DFT results

| Compound | Symmetry | System | Functional | Remark | Result |
|---|---|---|---|---|---|
| CoNi4Si10 | I4/mmm | +1% biaxial strain in the (001) plane, other dimensions held | MACE-MPA-0 (machine-learned potential) | - | energy relative to the unstrained cell 2.979 meV/atom; mean in-plane stress, positive in tension 3.456 GPa |
| rhombohedral CuTiO$_{2}$ | R$\bar{3}$m | +4.5% biaxial (0001) strain at constant perpendicular cell length | PET-OMat-S (machine-learned potential) | - | energy relative to the unstrained cell 33.53 meV/atom; mean in-plane stress, positive in tension 9.564 GPa |
| ReNbS$_{2}$Te$_{2}$ | - | two-dimensional structure, biaxial in-plane strain ε = +1.2% | DFT-PBE | - | energy relative to the unstrained cell 3.556 meV/atom; mean in-plane stress, positive in tension 1.403 N/m |
| orthorhombic AgInBi$_{2}$ | Immm | (001) plane strained biaxially by +2% | PET-OMAD-S (machine-learned potential) | - | energy relative to the unstrained cell 3.231 meV/atom; mean in-plane stress, positive in tension 0.943 GPa |
| Dion–Jacobson layered perovskite CsLaNb$_{2}$O$_{7}$ | - | +0.75% [001] uniaxial strain | MACE-MPA-0 (machine-learned potential) | - | energy relative to the unstrained cell 0.201 meV/atom; uniaxial stress, positive in tension 0.517 GPa |
| rhombohedral KO$_{3}$Br | R3m | applied [0001]–[11$\bar{2}$0] shear of +4.5% | MACE-MPA-0 (machine-learned potential) | - | energy relative to the unstrained cell 1.157 meV/atom; shear stress 0.427 GPa |
| FeSi-type ruthenium monosilicide | P2$_{1}$3 | (110) plane strained biaxially by +0.75% | RPBE | - | energy relative to the unstrained cell 1.777 meV/atom; mean in-plane stress, positive in tension 2.845 GPa |
| orthorhombic ordered Hf$_{0.75}$Zr$_{0.25}$O$_{2}$ | Amm2 | applied [010]–[100] shear of +2.25% | DFT-PBE | - | energy relative to the unstrained cell 2.986 meV/atom; shear stress 3.749 GPa |
| TaTeSe | - | two-dimensional structure, uniaxially strained in-plane by +2.4%, normal to a shortest lattice vector, remaining dimensions unchanged | PET-MAD-S 1.6 (machine-learned potential) | - | energy relative to the unstrained cell 4.309 meV/atom; uniaxial stress, positive in tension 1.569 N/m |
| rhombohedral PbCdTe$_{2}$ | R$\bar{3}$m | +1% biaxial (0001) strain at constant perpendicular cell length | DFT-PBE | - | energy relative to the unstrained cell 1.635 meV/atom; mean in-plane stress, positive in tension 0.920 GPa |
| gamma-triphosphorus pentanitride | Imm2 | -3.6% [001] uniaxial strain | optB88-vdW | - | energy relative to the unstrained cell 7.544 meV/atom; uniaxial stress, positive in tension -7.413 GPa |
| monoclinic magnesium metagermanate | C2/m | +0.75% [100] uniaxial strain | PET-MAD-S 1.6 (machine-learned potential) | - | energy relative to the unstrained cell 0.275 meV/atom; uniaxial stress, positive in tension 1.066 GPa |
| trigonal ScGe$_{2}$InTe$_{5}$ | P3m1 | (0001) plane strained biaxially by +1% | r2SCAN+rVV10 | doubtful: it includes the strain energy of another functional's geometry | energy relative to the unstrained cell 6.302 meV/atom |
| RbOs2O6 | Fd-3m | -1.5% biaxial strain in the (001) plane | MACE-MPA-0 (machine-learned potential) | - | energy relative to the unstrained cell 3.891 meV/atom; mean in-plane stress, positive in tension -2.845 GPa |
| tetragonal B$_{7}$N$_{6}$P | I$\bar{4}$m2 | (001) plane strained biaxially by +2.25% | DFT-PBEsol | - | energy relative to the unstrained cell 12.12 meV/atom; mean in-plane stress, positive in tension 13.97 GPa |
| o-Ni$_{4}$B$_{3}$ | - | (010) plane strained biaxially by +1.6% | PET-OMAD-S (machine-learned potential) | - | energy relative to the unstrained cell 3.598 meV/atom; mean in-plane stress, positive in tension 4.227 GPa |
| Fe3TlTe3 | P63/m | +2% uniaxial strain along [0001], other dimensions held | PET-OMat-S (machine-learned potential) | - | energy relative to the unstrained cell 1.474 meV/atom; uniaxial stress, positive in tension 0.959 GPa |
| orthorhombic Ba$_{2}$TiSnO$_{6}$ | Pmm2 | (100) plane strained biaxially by -1.2% | MACE-MPA-0 (machine-learned potential) | - | energy relative to the unstrained cell 3.129 meV/atom; mean in-plane stress, positive in tension -3.083 GPa |
| rhombohedral perovskite lanthanum aluminate | - | +2% biaxial (0001) strain at constant perpendicular cell length | DFT-PBEsol | doubtful | energy relative to the unstrained cell 11.87 meV/atom |
| orthorhombic Li$_{4}$MoFe$_{3}$P$_{4}$ | Amm2 | (100) plane strained biaxially by -1% | SevenNet-l3i5 (machine-learned potential) | - | energy relative to the unstrained cell 1.255 meV/atom; mean in-plane stress, positive in tension -1.450 GPa |
| monoclinic Na$_{6}$Sn$_{2}$S$_{7}$ | C2/c | (100) plane strained biaxially by -1.5% | DFT-PBE | - | energy relative to the unstrained cell 1.084 meV/atom; mean in-plane stress, positive in tension -0.451 GPa |
| rhombohedral K$_{4}$ZnBiAs | R3m | (10$\bar{1}$0) plane strained biaxially by +1% | PET-OMAD-S (machine-learned potential) | - | energy relative to the unstrained cell 0.645 meV/atom; mean in-plane stress, positive in tension 0.264 GPa |
| rhombohedral VCr$_{2}$AlO$_{6}$ | R3 | (0001) plane strained biaxially by -1% | SevenNet-0+D3(BJ) (machine-learned potential) | not the ground state | energy relative to the unstrained cell 1.766 meV/atom; mean in-plane stress, positive in tension -2.909 GPa |
| orthorhombic CsTlBrF$_{2}$ | Imm2 | +1% [001] uniaxial strain | DFT-PBE | - | energy relative to the unstrained cell 0.147 meV/atom; uniaxial stress, positive in tension 0.175 GPa |
| monoclinic LaAsP$_{2}$ | C2/m | (010) plane strained biaxially by -3% | PET-OMat-S (machine-learned potential) | - | energy relative to the unstrained cell 14.70 meV/atom; mean in-plane stress, positive in tension -3.744 GPa |
| Zn2Hg2S2TeSe | Pm | -1.5% biaxial strain in the (001) plane | Stillinger-Weber (force field) | - | energy relative to the unstrained cell 4.204 meV/atom; mean in-plane stress, positive in tension -1.785 GPa |
| Cd3ZnS4 | P-43m | -0.5% biaxial strain in the (001) plane | DFT-PBEsol | - | energy relative to the unstrained cell 0.211 meV/atom; mean in-plane stress, positive in tension -0.293 GPa |
| monoclinic ordered Ge$_{1.5}$Si$_{1.5}$N$_{4}$ | Pm | (010) plane strained biaxially by +2% | PET-OMat-S (machine-learned potential) | - | energy relative to the unstrained cell 12.72 meV/atom; mean in-plane stress, positive in tension 8.592 GPa |
| wurtzite zinc sulfide | - | +1.5% [1$\bar{1}$00] uniaxial strain | PET-OMAD-S (machine-learned potential) | - | energy relative to the unstrained cell 1.272 meV/atom; uniaxial stress, positive in tension 1.399 GPa |
| Co3Ni2Si10 | R-3m | -4.5% biaxial strain in the (11-20) plane, other dimensions held | GFN1-xTB (tight binding) | - | energy relative to the unstrained cell 62.31 meV/atom; mean in-plane stress, positive in tension -18.11 GPa |
| ordered In$_{0.5}$Ga$_{0.5}$S | - | two-dimensional structure, biaxial in-plane strain ε = -0.5% | DFT-r2SCAN | - | energy relative to the unstrained cell 0.680 meV/atom; mean in-plane stress, positive in tension -0.507 N/m |
| orthorhombic ZrNiSi$_{2}$ | Pmn2$_{1}$ | +1.5% [001] uniaxial strain | PET-OMat-S (machine-learned potential) | - | energy relative to the unstrained cell 1.161 meV/atom; uniaxial stress, positive in tension 1.763 GPa |